According to DFT (PBE), a neutral O vacancy defect (site 2 of 4) in orthorhombic ordered Hf0.25Zr0.5Ti0.25O2 (Cmm2, no. 35) (24 atoms per supercell) has a theoretical largest eigenvalue gap in the neighborhood of the Fermi level of 2.229 eV and a theoretical E_LUMO − E_HOMO of 0.316 eV.

According to r2SCAN+rVV10, orthorhombic RhCo3Ni (Imm2, no. 44) has a net spin moment of 1.42 μB/atom.

At the DFT (PBEsol) level, K3BiO3 (P213) shows an enthalpy of formation of -1.42 eV per atom.

According to DFT (PBEsol), a neutral N vacancy in AlN (F-43m) (54-atom cell, Al-rich) has an energy of formation of 2.81 eV.

According to rSCAN, triclinic ordered InSb0.3P0.1As0.6 (P1, no. 1) (remark: doubtful: it includes the strain energy of another functional's geometry) has a mixing energy relative to In5P2As3 and In5Sb2As3 in the C2 structure of 6.730 meV/atom.

According to r2SCAN meta-GGA, monoclinic KAgSb2S4(100) (C2, no. 5) (film thickness 13.6 Å) has an E_surf of 0.13 J/m².

According to r2SCAN+rVV10, a neutral Bi vacancy defect (site 2 of 3) in trigonal ScGeBi3Te7 (P3m1, no. 156) (36 atoms per supercell) (remark: doubtful: the moment doesn't fit the electron count, so bands are partly filled on this k-mesh) has a total spin moment ms of the cell of 0.778 Bohr magnetons and a largest local magnetic moment (spin contribution) of 0.107 Bohr magnetons.

According to DFT (PBE), a neutral Ni-on-S antisite in millerite (NiS) (R3m) (30-atom cell) has a DOS within ~0.4 eV of EF of 0.591 states/eV per atom.

At the PBE+D3(BJ) level, rhombohedral ordered InP0.5As0.5(11-20) (R3m, no. 160) (film thickness 6.4 Å) shows a CBM depth below vacuum of 4.44 eV.

At the HSE06 hybrid DFT level, monoclinic ordered Ba0.25Sr0.25Ca0.5F2 (P2/m, no. 10) (remark: doubtful: it includes the strain energy of another functional's geometry) shows a mixing energy relative to BaCaF4 and SrCaF4 in the R-3m structure of 5.987 meV/atom.

At the PBE+D3(BJ) level, a neutral S vacancy defect (site 3 of 3) in trigonal ordered MoS1.5Se0.5 (P3m1, no. 156) (24 atoms per supercell) shows a mean outward relaxation of the nearest neighbours around the defect of -0.024 Å and a maximum host-atom displacement of 0.038 Å.

At the PET-OMAD-S (machine-learned potential) level, tetragonal RuCuAl4(101) (P4/mmm, no. 123) (film thickness 6.7 Å) shows an E_surf of 1.22 J/m².